First-principles data

crystal  system  theory  remark  ²H quadrupole coupling constant C_Q [MHz]  EFG asymmetry parameter η
low-density amorphous InGaZnO₄ (4.75 g/cm³)  H atom (of a hydroxyl; nearest O at 0.965 and 2.89 Å; its O has In at 2.13 Å (which has 5 O), In at 2.14 Å (6 O)) at interstitial H (charge +1; as a hydroxyl; nearest metals In at 2.6 Å, In at 2.7 Å, Zn at 3.0 Å, Zn at 3.6 Å and Zn at 3.8 Å)  HSE06 on r²SCAN geometries  such values missed their lab check, which had only other elements; a learned potential made the glass  0.309  0.06